Simulation summary

β-N4Si3, V_N, 3-coordinate N site, mean N–Si bond length 1.74 Å, spin-only moments 1 μB (charge -2) and 0 μB (charge -3); DD-r²SCAN + one-dimensional multiphonon theory with HSE06 coupling (remark: a lower electronic state was found; the repulsion is overstated; such values missed their lab check badly, and real capture can be far faster); σ_n (direct multiphonon, 300 K, q = -2) 1.3e-20 cm²
monoclinic HfO2 in P2_1/c, monoclinic, F_O, 3-coordinate O site, mean O–Hf bond length 2.08 Å, spin-only moments 0 μB (charge +1) and 1 μB (charge 0); HISS + one-dimensional multiphonon theory with HSE06 coupling (remark: from an extrapolated curve; near or past the s-wave limit, so it only shows fast capture; such values missed their lab check badly, and real capture can be far faster); σ_n (direct multiphonon, 300 K, q = +1) 2.6e-14 cm²
GaInO4Zn in P2/m, monoclinic, V_O–V_In center, in the cation-ordered cell, at the In site with 6 O nearest neighbours (average bond 2.19 Å) and the O site with 3 In and 1 Zn nearest neighbours (average bond 2.12 Å), spin moment 1 μB for charge 0 and 0 μB for charge -1; HISS + one-dimensional multiphonon theory with HSE06 coupling (remark: such values missed their lab check badly, and real capture can be far faster); σ_n (direct multiphonon, 300 K, q = 0) 6.1e-18 cm²
wurtzite GaN in P63mc, interstitial Pt, net spin 1 μB at charge +1 and 0 μB at charge 0; HISS + one-dimensional multiphonon theory with HSE06 coupling (remark: from an extrapolated curve; such values missed their lab check badly, and real capture can be far faster); hole capture cross section by direct multiphonon emission at 300 K for the defect in charge state 0 1.1e-19 cm²
4H-CSi, Ir_i, total magnetic moment 1 μB for q = +2 and 0 μB for q = +1, metastable configuration at q = +1; r²SCAN + one-dimensional multiphonon theory with HSE06 coupling (remark: one charge is never the lowest (negative U); a lower electronic state was found; such values missed their lab check badly, and real capture can be far faster); hole capture cross section by direct multiphonon emission at 300 K for the defect in charge state +1 1.1e-18 cm²
diamond cubic Si, V_Si–In_Si center, total spin moment of 0 μB in the +1 charge state and 1 μB in the 0 charge state; DD-r²SCAN + one-dimensional multiphonon theory with HSE06 coupling (remark: it has rearranged away from the named sites; from an extrapolated curve; other routes probably dominate; such values missed their lab check badly, and real capture can be far faster); hole capture cross section by direct multiphonon emission at 300 K for the defect in charge state 0 3.2e-20 cm²